Calculated properties

With r2SCAN ΔSCF on r2SCAN+rVV10 geometries, we obtain for a C atom (in C13H17HfO; bonded to H, 2 C and Hf; one of 6 alike) of reacted Hf(MeCp)2Me(OMe) (split into C13H17HfO (on Ru) and CH3 (on Ru)) on bare Ru(0001) surface (coverage = 0.63/nm2) (remark: not checked against measurements; other products may be lower) an initial-state part of the C 1s shift (relative to C bonded to H, 2 C and Hf in gaseous Hf(MeCp)2Me(OMe), 1.41, 1.42 and 2.49 Å from its heavy neighbours, after adding the adsorbate-free surface's work function) of 1.70 eV.